Simulation summary

Within PBE+D3(BJ), Br5 Cd3 Cl1 (space group Cm, #8) is found to have a calculated Eg of 2.8 eV.
P_{O} (site 1 of 4) in O9 Sn1 Sr3 Ti2 (space group P4/mmm, #123) (site fraction 1/18) was studied in PBE, where its a-axis length equals 3.872 Å, its unit-cell edge length c equals 14.76 Å, its mean dopant–neighbour distance over the 2 closest atoms equals 2.680 Å and its volume change per atom equals 15.43 %.